First-principles data

With r2SCAN, we obtain for SrPt8P2 (C2/m) a formation enthalpy of -0.62 eV atom⁻¹. With r2SCAN, we obtain for Mg2Rh3In2 (R-3m) a Rh 4d PDOS at EF (states/eV/Rh atom) of 0.42, an In 5s PDOS at EF (states/eV/In atom) of 0.059 and an In 5p PDOS at EF (states/eV/In atom) of 0.33. Calculations on arsenic dioxide (No. 2) with r²SCAN+rVV10 yield a m*_DOS,h of 3.9 m0, an effective valence band density of states (300 K) of 2e+20 cm^-3 and a valence-band separation Ev1 − Ev2 of 0.29 eV. With r²SCAN+U+rVV10, we obtain for KMnBr₅ (No. 2) an electron DOS effective mass of 2.7 m0, an effective density of states at the conduction band edge at 300 K of 1.1e+20 cm^-3, a gap to the next-higher conduction band in the same spin channel of 0.43 eV, an energy separation to the opposite-spin conduction band minimum of 0.76 eV, a mh of 2.6 m0 and a m*_DOS,h of 4.8 m0. Calculations on the 99Ru Mössbauer spectrum of La₂RuRh₄B₄ (No. 69) with r2SCAN yield a δ(Ru) relative to metallic Ru of -0.17 mm/s, a quadrupolar coupling constant at the Ru nucleus of 0.60 mm/s, an EFG tensor eigenvalue Vzz for Ru of 7.81 ×10²¹ V/m² and an asymmetry parameter η of the Ru EFG tensor of 0.97. With r2SCAN, we obtain for NiPt3Ge4 (Pm) a R(450 nm) of 51 %, a R(550 nm) of 53 %, a R(633 nm) of 51 % and a R(650 nm) of 51 %. Calculations on MgCdSi2P4 (I-4) with HSE06 yield a calculated smallest direct band-gap energy Eg,dir of 2.11 eV and a calculated band gap including spin-orbit coupling of 2.11 eV. With r2SCAN, we obtain for Ca₆Si₂O (No. 14) a Si 3p PDOS per atom integrated over occupied states of 4.4, a barycentre of the filled part of the Si 3p band referenced to the valence band edge Ev of -1.52 eV, an O 2p PDOS per atom integrated over occupied states of 5.4 and a barycentre of the filled part of the O 2p band referenced to the valence band edge Ev of -5.02 eV. With r2SCAN, we obtain for BaLuHO₂ (No. 154) an EFG tensor eigenvalue Vzz for Ba of -8.90 ×10²¹ V/m², an asymmetry parameter η of the Ba EFG tensor of 0.52, a magnitude of the Ba quadrupole coupling constant of 50.8 MHz, a frequency of the uppermost Ba NQR line of 26.5 MHz, an EFG tensor eigenvalue Vzz for Lu of -20.1 ×10²¹ V/m² and an asymmetry parameter η of the Lu EFG tensor of 0.42. Calculations on BaZnTi2O6 (C2/c) with r2SCAN yield a Ti–O nearest-neighbor distance of 1.78 Å, a Zn–O nearest-neighbor distance of 1.92 Å and a Ba–O nearest-neighbor distance of 2.66 Å. Calculations on FrPu2Cl7 (Cmmm) with r²SCAN+U yield an average QTAIM atomic volume of Fr of 45.2 Å³, an average QTAIM atomic volume of Pu of 19.9 Å³ and an average QTAIM atomic volume of Cl of 33.1 Å³. With r2SCAN, we obtain for Sr₂MgIr₃Sn₄ (No. 115) (remark: metallic, and in good metals electrons carry most of the heat) a bulk-to-shear modulus ratio of 3.95, a speed of sound (longitudinal) of 3.74 km s⁻¹, a shear wave velocity of 1.63 km s⁻¹, an average sound speed v_avg of 1.84 km s⁻¹, a characteristic Debye temperature Θ of 192 K and a minimal lattice thermal conductivity (k_min) of 0.48 W/(m K).